Relaxed structures from a DFT study of an N vacancy near the interface of Si3N4 on the polar faces of Al0.25Ga0.75N

They can include metastable forms and reference structures, such as a clean host or a free molecule. Learned potentials proposed many of the starting structures, and made any amorphous part.

A periodic cell (Al40Ga110H42N291Si100, charge +3), relaxed in HSE06:
583
Lattice="11.0371 11.4701 0 -11.9201 11.4701 0 -0.3003 -0.2072 23.7841" pbc="T T T"
H -4.187 10.319 0.017
H 7.306 10.265 0.024
N 0.04 6.606 0.528
N -1.705 12.661 0.465
N 9.774 12.662 0.496
N -0.378 18.087 0.522
N -2.307 4.398 0.673
N 4.312 11.055 0.749
N -2.717 15.869 0.68
N 0.76 3.517 0.843
N 2.129 8.884 0.845
N -0.907 9.667 0.824
N -7.144 11.053 0.797
N -4.911 13.442 0.799
N 6.561 13.431 0.781
N -8.065 14.189 0.835
N 3.403 14.161 0.809
N 0.335 14.975 0.815
N -5.802 16.487 0.777
N 5.65 16.484 0.762
N 1.698 20.363 0.849
N -1.339 21.143 0.828
N 3.111 5.797 0.93
N -3.166 7.364 0.912
N -6.223 8.031 0.917
N 5.258 8.028 0.915
N 1.204 11.871 0.939
N 2.671 17.265 0.947
N -3.596 18.83 0.921
N -3.993 10.413 1.002
N 7.484 10.4 1.006
N -10.263 11.882 0.954
Ga -1.338 7.852 1.341
Al -2.215 10.961 1.32
Al 9.266 10.954 1.33
Ga -3.161 13.959 1.252
Ga 8.306 13.955 1.255
Ga -1.758 19.317 1.333
Al 0.426 1.667 1.373
Ga -0.529 4.852 1.404
Ga -3.644 5.569 1.441
Ga 1.799 7.034 1.377
Al 0.845 10.179 1.423
Ga -5.359 11.739 1.443
Ga 6.11 11.728 1.419
Ga 2.926 12.349 1.429
Ga -8.536 12.358 1.438
Al -0.021 13.137 1.351
Ga -6.213 14.648 1.417
Ga 5.255 14.642 1.389
Ga 2.157 15.553 1.446
Ga -0.937 16.327 1.393
Ga 1.364 18.513 1.375
Al 0.416 21.655 1.428
Ga 2.598 4.089 1.464
Al 4.772 6.255 1.457
Ga -4.482 8.627 1.546
Ga -7.565 9.313 1.513
Ga 3.909 9.312 1.495
Ga -4.057 17.032 1.458
Al 4.328 17.732 1.456
Ga 7.002 8.61 1.558
N -2.243 10.934 3.235
N 9.235 10.929 3.239
N 8.355 13.98 3.249
N 0.37 1.753 3.278
N -0.511 4.84 3.309
N -1.37 7.835 3.293
N 0.866 10.069 3.327
N -0.075 13.22 3.265
N -3.118 13.983 3.257
N 5.225 14.783 3.343
N -0.944 16.309 3.304
N -1.807 19.304 3.291
N 0.431 21.545 3.332
N 2.584 4.053 3.406
N -3.649 5.543 3.36
N -6.648 6.326 3.372
N 4.829 6.319 3.375
N 1.739 7.101 3.366
N -7.573 9.319 3.431
N 3.902 9.311 3.416
N -5.381 11.676 3.383
N 6.09 11.664 3.362
N -8.415 12.425 3.384
N 3.057 12.415 3.372
N -6.247 14.788 3.367
N 2.141 15.518 3.392
N -4.083 17.011 3.375
N 1.299 18.578 3.367
N -4.523 8.612 3.451
N 6.956 8.602 3.459
Ga -1.37 1.238 3.937
Ga -2.274 4.283 3.948
Al 3.047 5.824 3.933
Ga -0.927 9.644 3.932
Ga -10.219 11.914 3.922
Ga 1.249 11.91 3.914
Ga -1.813 12.708 3.944
Ga -4.911 13.482 3.944
Ga 6.56 13.476 3.918
Al 2.604 17.294 3.916
Ga -1.36 21.11 3.93
Ga 0.812 3.518 3.969
Ga -0.029 6.601 3.994
Ga -3.145 7.338 3.977
Al -6.256 8.076 4.016
Al 5.22 8.069 4.016
Al 2.141 8.846 3.995
Ga -4.016 10.432 3.975
Ga 7.461 10.426 3.967
Ga -7.125 11.143 4.041
Ga 4.347 11.134 4.026
Ga -8.008 14.222 3.997
Ga 3.465 14.218 3.976
Ga 0.371 14.983 3.962
Ga -2.704 15.752 3.957
Al -5.823 16.522 3.984
Al 5.65 16.521 3.965
Ga -0.464 18.071 3.991
Ga -3.576 18.805 3.984
Al 1.705 20.32 3.999
N 5.666 16.513 5.847
N 2.556 17.312 5.841
N -1.373 1.228 5.885
N 0.78 3.547 5.921
N -2.224 4.299 5.893
N 3.002 5.844 5.858
N -0.03 6.557 5.943
N -3.142 7.361 5.911
N -6.284 8.131 5.893
N 5.193 8.125 5.896
N 2.162 8.847 5.898
N -9.311 8.851 5.899
N -0.943 9.652 5.883
N -4.053 10.459 5.926
N 7.427 10.45 5.918
N -10.217 11.934 5.894
N 1.25 11.929 5.888
N -1.821 12.7 5.898
N -4.929 13.434 5.915
N 6.548 13.426 5.886
N -8.02 14.224 5.938
N 3.45 14.218 5.917
N 0.332 15.012 5.918
N -2.666 15.772 5.908
N -5.811 16.516 5.872
N -0.471 18.027 5.941
N -3.58 18.828 5.919
N -1.376 21.117 5.879
N -7.106 11.135 5.991
N 4.365 11.124 5.977
Ga -2.713 2.496 6.492
Ga 2.572 4.051 6.528
Al -0.495 4.799 6.521
Ga -3.605 5.556 6.484
Ga -6.707 6.322 6.5
Ga 4.774 6.319 6.524
Al 1.721 7.091 6.495
Ga -1.366 7.874 6.527
Ga -4.502 8.647 6.5
Ga 6.977 8.638 6.496
Al -7.582 9.369 6.52
Al 3.891 9.359 6.513
Ga -10.639 10.149 6.543
Ga 0.831 10.146 6.544
Ga -2.267 10.92 6.545
Ga 9.223 10.917 6.522
Al -5.37 11.687 6.537
Al 6.105 11.681 6.507
Ga 3.008 12.434 6.547
Ga -3.154 13.971 6.52
Ga -6.251 14.732 6.547
Ga 5.224 14.729 6.508
Ga 2.126 15.523 6.511
Al -0.935 16.272 6.525
Ga -4.044 17.028 6.505
Al 1.281 18.565 6.486
Ga -1.802 19.342 6.532
Ga 0.393 1.739 6.552
Ga -8.462 12.44 6.573
Ga -0.055 13.208 6.558
N -2.722 2.5 8.432
N -0.494 4.789 8.42
N -3.655 5.554 8.419
N 1.721 7.094 8.39
N -4.538 8.635 8.444
N 6.94 8.625 8.45
N -7.56 9.342 8.412
N 3.912 9.325 8.409
N -5.386 11.699 8.444
N 6.089 11.685 8.409
N -0.933 16.267 8.426
N -4.098 17.034 8.449
N 1.277 18.574 8.378
N 0.421 1.71 8.524
N 2.611 4.016 8.491
N -6.662 6.323 8.457
N 4.82 6.324 8.494
N -1.378 7.915 8.471
N -10.628 10.201 8.515
N 0.842 10.195 8.525
N -2.271 10.925 8.501
N 9.225 10.921 8.472
N -8.496 12.487 8.54
N 2.973 12.473 8.515
N -0.027 13.173 8.537
N -3.164 13.984 8.467
N -6.294 14.768 8.513
N 5.179 14.759 8.463
N 2.16 15.484 8.473
N -1.819 19.384 8.479
Ga -2.291 4.305 9.011
Al -5.383 5.041 9.017
Ga -0.051 6.602 9.015
Ga -3.175 7.362 8.994
Al -6.264 8.096 9.012
Al 5.213 8.098 9.021
Ga 7.44 10.419 9.021
Ga 4.303 11.134 9.02
Ga 6.532 13.478 9.037
Ga -2.724 15.791 9.034
Ga -0.481 18.08 9.025
Ga -3.605 18.836 9.014
Ga -1.385 1.244 9.086
Ga 0.845 3.522 9.129
Ga 3.015 5.815 9.1
Ga -9.326 8.865 9.101
Ga 2.143 8.856 9.102
Ga -4.058 10.417 9.081
Ga -7.171 11.143 9.068
Ga -1.836 12.716 9.115
Ga -4.942 13.481 9.097
Al -8.03 14.242 9.125
Al 3.448 14.236 9.072
Ga 0.396 14.992 9.127
Al -5.818 16.515 9.063
Ga 2.573 17.293 9.073
Ga -0.928 9.698 9.18
Al -10.202 11.933 9.167
Al 1.272 11.927 9.164
Ga -1.351 21.169 9.17
N -2.309 4.293 10.942
N -5.371 5.01 10.904
N -0.041 6.637 10.944
N -3.156 7.382 10.902
N -6.285 8.092 10.899
N 5.204 8.115 10.937
N -3.59 18.878 10.949
N -1.405 1.305 11.034
N -4.061 10.425 11.05
N 7.456 10.424 10.981
N 4.26 11.05 10.968
N -7.222 11.063 11.014
N 6.576 13.451 10.998
N 3.447 14.242 10.976
N -8.035 14.269 11.042
N -2.74 15.817 10.966
N -5.803 16.504 10.972
N 2.506 17.322 11.022
N -0.474 18.128 10.956
N 0.821 3.515 11.132
N 2.962 5.852 11.063
N -9.31 8.818 11.072
N 2.163 8.802 11.084
N -10.239 11.939 11.095
N 1.256 11.925 11.118
N -1.858 12.788 11.066
N -4.89 13.479 11.074
N 0.362 14.978 11.132
N -0.935 9.762 11.21
N -1.351 21.23 11.19
Al -2.722 2.552 11.544
Ga -0.54 4.853 11.495
Ga -3.643 5.617 11.536
Ga -6.71 6.278 11.53
Ga -4.516 8.601 11.537
Ga 6.979 8.64 11.47
Ga 6.039 11.646 11.475
Ga -0.962 16.353 11.53
Al 0.353 1.73 11.644
Ga 4.771 6.302 11.558
Ga -1.409 7.903 11.57
Al -7.563 9.274 11.586
Al 3.899 9.292 11.592
Ga -5.465 11.66 11.589
Ga 3.061 12.451 11.634
Al -3.143 14.079 11.588
Ga -6.261 14.722 11.632
Ga 5.224 14.715 11.579
Ga -4.068 17.118 11.586
Ga -1.818 19.396 11.604
Al 1.641 7.063 11.662
Ga -2.363 11.044 11.745
Ga 9.162 11.032 11.703
Ga -8.454 12.45 11.722
Al -0.093 13.191 11.654
Al 1.221 18.557 11.668
Ga 2.582 4.083 11.839
Ga 2.15 15.541 11.756
Ga -10.53 10.135 11.858
Ga 0.92 10.107 11.856
H 0.24 1.596 13.233
H 3.558 12.589 13.249
H -0.192 12.976 13.238
N 5.792 11.388 13.319
H -8.246 12.632 13.303
N -2.674 2.833 13.372
N -0.76 5.124 13.426
N -6.492 6.093 13.43
N -4.536 8.256 13.415
N -5.824 11.58 13.427
N -3.007 14.493 13.394
N -3.454 5.726 13.455
N 5.024 6.217 13.478
N 1.338 7.071 13.548
N -1.538 7.771 13.459
N 6.972 8.617 13.528
N -7.438 8.692 13.54
N -1.165 16.731 13.458
N -3.886 17.367 13.526
N 0.933 18.657 13.544
N -1.935 19.367 13.517
N 3.993 8.726 13.595
N 5.142 14.584 13.631
N 2.507 15.733 13.628
N 8.541 11.32 13.733
N 2.902 4.401 13.771
H -0.075 4.486 13.842
N 1.54 9.731 13.838
N -9.894 9.869 13.818
N -2.908 11.529 13.792
N -6.37 14.695 13.774
Si -2.429 4.475 13.876
H -7.218 9.62 13.933
H 6.106 14.826 13.88
Si -2.81 16.12 13.946
H -0.51 16.057 13.88
Si -3.141 7.37 13.955
Si -6.023 7.604 14.011
H 4.091 9.658 14.021
H -5.396 14.955 13.969
Si -0.295 6.773 14.054
Si 5.429 7.741 14.082
Si 6.991 10.452 14.078
Si -0.667 18.36 14.117
Si -3.502 18.979 14.065
H -0.012 14.139 14.249
Si 4.117 16.09 14.163
Si -7.387 16.209 14.234
H 0.506 2.755 14.328
Si 2.327 8.246 14.325
H 9.319 10.91 14.298
H -2.169 11.037 14.343
Si 5.151 12.729 14.253
Si 1.929 19.845 14.308
Si -4.525 11.256 14.479
Si -6.281 12.898 14.473
Si 8.272 13.029 14.531
Si -3.068 13.247 14.563
N 0.109 14.862 14.97
N 0.544 3.438 15.099
Si 0.859 10.465 15.142
Si -10.537 10.659 15.119
Si 1.725 15.377 15.089
N -4.64 12.917 15.166
N 6.698 12.925 15.237
Si 2.166 3.998 15.284
N 1.163 12.11 15.44
N -10.351 12.342 15.392
N -2.381 4.271 15.547
N -0.847 10.668 15.495
N -1.21 22.161 15.513
N -2.721 15.82 15.604
N -1.435 1.78 15.669
N -5.825 7.669 15.723
N -3.082 7.852 15.656
N 4.325 11.971 15.657
N 2.878 14.182 15.665
N -0.481 6.745 15.813
N 5.586 7.726 15.808
N -4.915 10.214 15.751
N 6.721 10.284 15.757
N -7.241 12.033 15.765
N -1.786 13.319 15.751
N -8.537 14.351 15.815
N -3.526 19.38 15.76
N 4.273 16.262 15.905
N -0.852 18.295 15.864
Si -0.985 3.401 15.966
N 4.665 5.089 15.958
N -8.699 8.069 16.004
Si -1.296 14.946 15.996
Si -0.088 0.849 16.095
H -2.52 5.091 16.118
N 2.808 7.771 16.068
Si -0.494 12.276 16.11
Si 2.683 12.59 16.089
Si -4.491 8.62 16.245
Si -8.844 12.74 16.156
H -2.845 16.593 16.242
N 1.511 16.732 16.223
Si 4.294 6.775 16.438
Si 6.939 8.679 16.359
Si 6.028 11.827 16.402
N 1.842 5.158 16.639
Si -1.768 7.592 16.685
Si -7.13 7.948 16.724
N 1.103 9.657 16.723
Si -6.226 10.904 16.744
N -10.192 10.069 16.764
Si 4.058 14.77 16.764
Si -2.136 19.094 16.756
H -5.552 13.679 16.911
Si -7.432 15.053 16.926
Si 0.257 5.655 16.955
Si 3.015 16.85 17.022
Si 0.059 17.248 16.979
Si -0.494 10.18 17.111
Si -0.809 21.718 17.14
N -7.246 9.607 17.344
N -0.601 4.156 17.431
Si 1.788 8.325 17.448
Si -8.974 9.189 17.44
H 6.164 14.194 17.365
N -0.841 15.706 17.436
N 5.251 13.759 17.498
N -6.262 13.978 17.584
H -4.716 6.098 17.652
H -5.12 17.551 17.747
N -0.151 0.382 17.841
N -1.344 8.921 17.757
N -0.57 11.763 17.832
N -9.248 12.705 17.819
N 2.308 12.77 17.756
N -1.616 20.423 17.785
N -2.123 6.435 17.886
N -2.521 17.922 17.94
N 3.623 18.166 17.917
N -4.423 8.805 17.967
N 7.115 8.89 18.031
N -5.093 11.637 17.995
N 3.064 15.45 18.012
Si 2.717 5.291 18.143
N 3.972 6.49 18.115
N 6.65 11.793 18.053
H -9.863 11.95 18.075
N 0.58 6.935 18.247
H 1.918 11.97 18.229
N 3.467 3.842 18.261
H -3.093 13.609 18.389
N 0.166 18.235 18.419
Si -3.601 6.011 18.607
Si -4.131 10.396 18.701
Si 7.478 10.466 18.733
Si -3.961 17.462 18.673
Si 2.262 14.168 18.753
Si -1.566 3.883 18.852
N -2.243 13.685 18.941
Si -9.279 13.989 18.909
Si -1.816 15.362 18.88
Si -6.028 12.777 18.972
Si 5.508 12.775 19.006
N -1.87 2.212 19.083
N -3.223 4.435 19.14
Si -0.972 6.588 19.143
N 2.099 8.659 19.201
N -9.348 8.842 19.178
N -3.536 15.901 19.207
Si -1.331 17.984 19.218
Si -1.063 0.712 19.303
N -2.514 10.704 19.337
Si -1.534 12.165 19.255
N 9.061 10.692 19.387
H 8.212 13.606 19.42
Si -4.982 8.151 19.532
Si -1.412 9.32 19.473
Si -1.761 20.772 19.496
Si 4.823 6.392 19.598
Si 6.67 8.266 19.584
Si 3.826 17.769 19.643
N 4.587 11.412 19.729
N 1.178 2.886 19.808
N -0.629 5.037 19.786
N 2.17 5.583 19.808
N -6.922 11.427 19.81
N 0.88 14.479 19.776
Si 1.17 18.732 19.77
Si 1.512 7.178 19.903
N -0.959 16.446 19.91
N 3.383 13.75 19.966
N -6.39 16.368 20.034
N 4.96 16.389 20.012
N -3.98 6.88 20.061
N -6.581 7.941 20.092
N 5.042 8.014 20.063
N -4.826 9.77 20.15
N -8.158 13.735 20.139
N 2.13 17.323 20.09
N -4.401 18.366 20.096
N -1.573 7.789 20.16
N 6.719 9.887 20.171
N -5.534 13.945 20.21
N 5.96 13.991 20.194
N -2.006 19.245 20.163
Si -4.428 4.121 20.298
Si 1.75 10.027 20.347
N 1.729 11.756 20.301
Si -4.734 15.448 20.325
Si 0.887 4.492 20.413
N 0 9.869 20.369
Si -9.729 10.042 20.429
N -9.76 11.763 20.395
Si 0.713 16.112 20.441
N -0.428 21.335 20.457
Si -6.67 9.757 20.646
Si 4.865 9.832 20.626
Si 3.358 12.177 20.616
Si -7.022 14.831 20.615
Si 4.433 14.845 20.601
Si -8.123 12.144 20.733
H -0.329 10.704 20.875
Si 0.714 13.051 20.864
Si 1.123 1.524 20.978
N -0.904 12.391 20.967
H -0.799 22.133 20.99
N -0.477 0.868 21.076
Si -2.792 7.366 21.305
Si -3.181 18.846 21.343
H 0.246 8.23 21.423
N 3.2 9.888 21.423
N 0.278 18.816 21.385
H -0.258 19.682 21.353
N 0.709 7.318 21.456
N -8.297 9.907 21.514
Si -4.195 10.094 21.755
Si 7.308 10.135 21.795
N -4.147 4.343 22.025
N -3.522 11.741 22.014
N -4.528 15.75 22.042
N 0.689 4.777 22.118
N -3.26 8.739 22.147
N 7.939 11.774 22.06
N -1.949 6.009 22.186
N 8.21 8.751 22.157
N 5.56 10.163 22.236
N 0.359 16.276 22.156
N -2.347 17.488 22.205
N -5.915 10.142 22.25
N 3.648 12.389 22.292
N -7.373 15.129 22.267
N 4.065 15.102 22.255
Si -1.649 1.234 22.427
N 1.688 2.293 22.413
N -1.378 3.012 22.384
H -6.046 6.13 22.389
H 5.55 6.117 22.392
H -4.315 12.273 22.388
N -7.819 12.389 22.394
Si -2.083 12.71 22.377
N 1.248 13.74 22.357
N -1.782 14.488 22.367
Si -0.209 6.192 22.521
H 7.148 12.296 22.454
Si -0.571 17.691 22.489
Si -2.537 4.383 22.692
Si -2.92 15.856 22.7
Si -7.383 10.809 22.843
Si 4.071 10.819 22.794
Si -6.106 16.194 22.821
Si 5.304 16.218 22.802
Si 0.365 3.316 22.914
Si -8.468 13.88 22.901
Si 2.99 13.858 22.876
Si -0.044 14.797 22.877
H 1.895 8.666 23.61
H -1.26 9.446 23.587
H 1.47 20.146 23.615
H -1.675 20.927 23.591
H -3.522 7.318 23.688
H -6.5 7.876 23.682
H 4.993 7.868 23.681
H -3.961 18.772 23.697
